First-principles data

At the r2SCAN level, a Ga atom (bonded to 4 O; 2.87 Å from the defect) at interstitial H (charge -1; as H on metal; nearest metals In at 1.7 Å, Ga at 2.4 Å, Ga at 2.9 Å, In at 2.9 Å and In at 3.2 Å) in amorphous multicomponent oxide with In, Ga and Zn cations in a mole ratio of 3:1:1 (remark: not checked against measurements; a learned potential made the glass; usually not the lowest form at this charge; without the cell's charged background, about 0.2 eV higher per unit of positive charge; with the core hole its sign may differ) shows an initial-state Ga 1s binding-energy shift (relative to its element's mean in the defect-free film) of 0.06 eV and an initial-state Ga 1s binding-energy shift (relative to the same atom without the defect) of 0.15 eV.

According to HSE06, a Ga vacancy near the interface of Si3N4 on the polar faces of Al0.25Ga0.75N (0.7 Å into the Al0.25Ga0.75N from interface 1, the metal face, (0001), of Al0.25Ga0.75N against Si3N4, at a site bonded to 4 N) (remark: one site in one model; this method missed its lab check) has a vertical level above valence band of Al0.25Ga0.75N (charge -2 to -3) of 3.71 eV, a relaxation energy after the vertical transition (charge -2 to -3) of 0.88 eV, a vertical level above valence band of Al0.25Ga0.75N (charge -3 to -2) of 2.09 eV, a relaxation energy after the vertical transition (charge -3 to -2) of 0.74 eV and a mass-weighted displacement ΔQ between the charge states (-2/-3) of 1.3 amu^½ Å.

According to r2SCAN+rVV10, the band of the O-H stretch of hydrogen-bonded OH bonded to two Hf (the higher in wavenumber of 2 such; one mode per cell) at the reacting site after the step O-H* + MoOCl4 → O-MoOCl3* + HCl on hydroxylated (-111)-oriented monoclinic HfO2 surface with 2.3 × 10¹⁴ terminal and 2.3 × 10¹⁴ bridging OH per cm² (simulation cell of 1.3 nm²) (remark: other bonds also changed, which the equation doesn't show; the product may have lower forms) has a mean length of the stretching bonds of 0.980 Å, a Cartesian force constant between the bond's two atoms (along the bond) of 40.8 eV/Å² and a hydrogen-bond length from H to O of 1.92 Å.

At the r2SCAN + transition-state theory with a kT/h prefactor level, a threefold-coordinated C atom (Si_3≡C•) near the interface of SiO2 on polar 4H-SiC faces (0.8 Å into the 4H-SiC from interface 2, the C face, (000-1), of 4H-SiC against SiO2, total charge +1, reaction: among the atoms of C-H + H in a bond of the channel, a step that breaks C-H and Si-H and forms C-H and C-Si) (remark: one path at one site in one model; a more direct path may be much lower; the products have a lower arrangement; the same calculation in HSE06 missed its lab check) shows a log10 of the zero-point-corrected reverse rate per second (at 125 °C) of 4.2 and a log10 of the zero-point-corrected reverse rate per second (at 400 °C) of 8.0.